## amorphous SiO₂ surface with an OH density of 4.1 nm⁻², reaction [C5H13O2Si]* + Ru(dmbd)(CO)3 → [C5H13O2Si]Ru(dmbd)(CO)2* + CO (Ru(dmbd)(CO)3 = tricarbonyl(2,3-dimethylbutadiene)ruthenium) at a full inhibitor layer of trimethoxy(propyl)silane (bound by Si(nPr)(OMe)3 + H* → SiC5H13O2* + CH4O; 2.8 per nm²), less one molecule per cell,, 1.45 nm² supercell
r2SCAN+rVV10 results
remark: not checked against measurements; an unconfirmed saddle; one patch of a glass that a learned potential made; the slab has a lower form
transition-state level, with the zero of energy at the separated reactants: 1.10 eV
reaction barrier from the adsorbed state: 2.00 eV

## amorphous InGaZnO4 of low density (5.24 g/cm³), O atom (bonded to 1 In, 1 Ga and 1 Zn; 2.75 Å from the defect) at an O vacancy holding one H (charge -1; as H on metal; the missing O was bonded to 2 In, 1 Ga and 1 Zn; nearest metals Zn at 1.8 Å, Ga at 1.9 Å, In at 2.0 Å, In at 2.6 Å and In at 3.8 Å)
r²SCAN results
remark: not checked against measurements; a learned potential made the glass; it may ionize in a larger cell; metals trap two of the electrons, and in HSE06 such forms are almost never as stable as charge +1; without the cell's charged background, about 0.2 eV higher per unit of positive charge; with the core hole its sign may differ
initial-state O 1s core-level shift (CLS) from the mean O binding energy in the defect-free film: -0.25 eV
ΔEB(O 1s, initial state) with respect to the same site in the defect-free cell: -0.07 eV